First-principles data

[SevenNet-l3i5 (machine-learned potential)] InGaBAs3 (Imm2), P substituting for As (next to 2 B), 1 in 15: ΔE_sub = -0.17 eV